Computed values

crystal & space group & system & method & electron-phonon resistivity at 300 K [micro-ohm cm] \\
\hline
trigonal BMg$_2$ & P$\bar{3}$m1, No. 164 & - & r2SCAN meta-GGA & 6.2 \\
orthorhombic Ta$_3$W & Cmcm, No. 63 & - & GGA-PBEsol & 11.3 \\
Mg2Pt & C2/c & - & r2SCAN meta-GGA & 9.6 \\
CuAl5 & P-3m1 & - & GGA-PBEsol & 6.5 \\
tetragonal Si$_3$SrZn & I4mm, No. 107 & - & r2SCAN meta-GGA & 19.8 \\
LaYCu2Si2 & P-3m1 & - & GGA-PBEsol & 36.2 \\
tetragonal GeLaNi & I4$_1$md, No. 109 & with the lattice vectors of LaIrGe & GGA-PBEsol & 127.9 \\
orthorhombic Ga$_2$Ta$_3$Zr & Fmm2, No. 42 & - & GGA-PBEsol & 41.3 \\
hexagonal MoPt & P$\bar{6}$m2, No. 187 & with the lattice vectors of MoRu & GGA-PBEsol & 8.2 \\
LaGaGe & P6/mmm & - & GGA-PBEsol & 52.8 \\
tetragonal NiSi$_2$Zr & P4/nmm, No. 129 & with the lattice vectors of TiNiSi$_2$ & r2SCAN meta-GGA & 17.0 \\
trigonal CuPdSb$_2$ & P$\bar{3}$m1, No. 164 & with the lattice vectors of PdAuSb$_2$ & GGA-PBEsol & 17.9 \\